trigonal barium strontium chloride (BaSr<sub>2</sub>Cl<sub>6</sub>) (No. 164) | r²SCAN | mass per unit volume 3.23 g cm⁻³ | energy above the convex hull of competing phases 6 meV/atom | crystal binding energy relative to isolated atoms 4.37 eV atom⁻¹
orthorhombic LaMgAl intermetallic (No. 74), (100) surface | r²SCAN | surface energy 1.09 J/m²
trigonal scandium zirconium chloride (ScZr<sub>2</sub>Cl<sub>7</sub>) (No. 149) | r2SCAN+rVV10 | formation enthalpy -2.21 eV atom⁻¹
BaPbF4 (P4/nmm) | r2SCAN+rVV10 | calculated ΔE (lowest direct gap − fundamental gap, free-standing 1L) 0.42 eV | monolayer ionization potential 5.92 eV | work function difference ΔΦ between the two faces of a free-standing layer 0.00 eV | calculated bulk-to-monolayer band-gap widening 0.62 eV | 2D magnetization M<sub>2D</sub> of a freestanding layer 0 μB per nm²
trigonal potassium lithium lutetium oxide (KLi<sub>2</sub>LuO<sub>3</sub>) (No. 156) | r²SCAN | volume per atom 12.8 Å³/atom
AgTe2Br (P21/c) | HSE | calculated VBM–CBM gap 1.73 eV
monoclinic MnBi<sub>2</sub>O<sub>3</sub>F<sub>3</sub> (No. 7) | r2SCAN+rVV10 | formation enthalpy -2.16 eV atom⁻¹
orthorhombic rhodium oxyhydroxide (No. 29) | r2SCAN+D4 | net spin moment 0.00 μB per atom